Calculated properties

At the DFT (r2SCAN) level, the (001) surface plane of Ga₂Os (space group Fddd, orthorhombic) (film 6.5 angstroms in thickness) shows a mean distance to the nearest neighbour of 2.583 Å, a distance between the film's outermost nuclei of 4.558 Å and a shortest distance between two atoms of 2.507 Å.